Calculated properties

We ran TASK on an Al vacancy near the interface of Si3N4 on the polar faces of Al0.25Ga0.75N (5.8 Å into the Al0.25Ga0.75N from interface 1, the metal face, (0001), of Al0.25Ga0.75N against Si3N4, at a site bonded to 4 N) (remark: one site in one model; one charge is only metastable; the defect moves or rebonds away from this site; the same calculation in HSE06 missed its lab check) and found that its (+4/+3) charge transition level above the VBM of Al0.25Ga0.75N is -0.07 eV and its (+1/0) charge transition level above the VBM of Al0.25Ga0.75N is -0.18 eV.
We ran HISS on interstitial H near the interface of SiO2 on the polar faces of Al0.25Ga0.75N (3.6 Å into the amorphous SiO2 from interface 1, the metal face, (0001), of Al0.25Ga0.75N against SiO2, bonded to 1 O at charge +1, bonded to 1 Si at charge -1) (remark: one site in one model; a metastable level in HSE06; the defect moves or rebonds away from this site; not converged with the cell's size; the same calculation in HSE06 missed its lab check) and found that its (0/-1) charge transition level above the VBM of Al0.25Ga0.75N is 1.98 eV.